Calculated properties

When an interstitial Ru atom (Ru_i) in monoclinic hafnium dioxide (charge -1, spin 1/2, about C1 symmetry) is calculated with r2SCAN on HSE06 geometries (remark: this charge is never the stable one), the total spin population on the Hf atoms is -0.01 electrons, the total spin population on the O atoms is 0.18 electrons and the total spin population on the Ru atoms is 0.83 electrons.